Formula  Case  Method  Remark  Result
splitting of Al(CH2CHCH2)I2* into AlI2* + CH2CHCH2* on the mixed aluminum/iridium-terminated IrAl(110) surface  -  r2SCAN+rVV10//rev-vdW-DF2  this method puts whole depositions too far uphill  ΔE of reaction with adsorbates at infinite separation 0.02 eV
[RuF(OH)3(H2O)2] species in an aqueous medium  triplet state, octahedral geometry  ωB97M-V/SMD//B3LYP-D4 with no outer waters  -  IAO charge on Ru 1.70 e; Knizia IAO charge on the ligated F atom -0.66 e; ⟨q_IAO⟩ of the H₂O ligands 0.17 e; average IAO charge per hydroxide ligand -0.46 e; most positive IAO partial charge among the hydrogen atoms 0.444 e; spin density condensed to the ruthenium atom 1.63
free-standing wz-ZnO(10-10) (bulk space group P6_3mc, thickness of 8 cation layers)  unpassivated  one-shot HSE06 on r2SCAN+rVV10 orbitals and geometries  not checked against measurements; the k-mesh can miss a band edge  E_vac − E_VBM averaged over both surfaces 7.01 eV; EA (average of both surfaces) 4.61 eV; computed energy band gap (counting any surface states) 2.40 eV
4H-SiC  Pd_Si, 4H structure, defect on Si_h with net charge -1 and 3 unpaired electrons, carrier scattering not included, 1e20 defects per cm³  HSE06 (partly with r2SCAN force constants) + T-matrix and Boltzmann transport  the same calculation in r2SCAN missed its lab check on dopants that give free carriers; the defect's scattering is probably a little low; leaves out scattering by the defect's spin or reorientation; from a small supercell, whose images affect the defect strongly  defect contribution to the mean phonon scattering rate at 2 THz 1.2 ns⁻¹; defect contribution to the mean phonon scattering rate at 3 THz 19 ns⁻¹; defect contribution to the mean phonon scattering rate at 4 THz 690 ns⁻¹; defect contribution to the mean phonon scattering rate at 6 THz 62 ns⁻¹; defect contribution to the mean phonon scattering rate at 8 THz 72 ns⁻¹; defect contribution to the mean phonon scattering rate at 12 THz 98 ns⁻¹
dehydrated a-SiO2 (strained, exposed Si sites, 1.4 free OH nm⁻²)  surface Si atom (bonded to 4 O, and to O of the adsorbate; 1.5 Å below the adsorbate-free surface's top heavy atom) beside intact adsorbed SiMe3(OEt), surface coverage 0.69 nm⁻²  r2SCAN on r2SCAN+rVV10 geometries  one small patch, and a learned potential made the glass; the surface is metastable, as it has a lower form  initial-state Bader charge of Si (no core hole) 3.23 e; Bader charge of Si with the core hole (hole charge included) 3.35 e
Pb-doped antipolar orthorhombic Pbca ZrO2 with 3.12% Pb on the cation sites and 1.56% charge-compensating O vacancies on the O sites  fully relaxed Zr31PbO63 supercell, one special quasi-random structure  r2SCAN+rVV10  -  mean Bader net atomic charge on lead 1.37 e; mean Bader net atomic charge on zirconium 2.69 e; mean Bader net atomic charge on oxygen -1.34 e
bare Mo(110)  reaction MoOF4 → MoOF3* + F* at a full inhibitor layer of (dimethylamino)trimethylsilane (bound by SiMe3(NMe2) → SiC5H14N* + ½ H2; 2.0 per nm²), less one molecule per cell,, 1.54 nm² cell, gas at 10 Pa  transition-state theory on r2SCAN+rVV10  not checked against measurements; an upper limit; with estimated vibrations  log₁₀ of the net reaction rate per surface site (s⁻¹) at 250 °C, side reactions ignored 4.2; log₁₀ of the net reaction rate per surface site (s⁻¹) at 400 °C, side reactions ignored 4.2; log₁₀ of the net reaction rate per surface site (s⁻¹) at 550 °C, side reactions ignored 4.1
freestanding anatase (I41/amd) TiO2 (100) slab with 8 cation layers  2×1 cell, with 4 × (O replaced by 2 F) on each face per 72 Å² cell  r2SCAN+rVV10  not checked against measurements  ⟨d_bond⟩ in cation layer 1 from the surface (both faces averaged) 1.904 Å; ⟨d_bond⟩ in cation layer 2 from the surface (both faces averaged) 1.935 Å; ⟨d_bond⟩ in cation layer 3 from the surface (both faces averaged) 1.945 Å; ⟨d_bond⟩ in cation layer 4 from the surface (both faces averaged) 1.944 Å